DFT results

| formula | space group | system | theory | result |
|---|---|---|---|---|
| TaBiO4 | #141 | -2% [001] uniaxial strain | PET-OMAD-S+D3(BJ) (machine-learned potential) | E_strain 3.895 meV atom⁻¹; σ_uniaxial (tensile > 0) -4.094 GPa |
| In2Ni3Cu3Sb2 | #25 | - | PET-OMat-S (machine-learned potential) | heat of formation -0.01 eV per atom |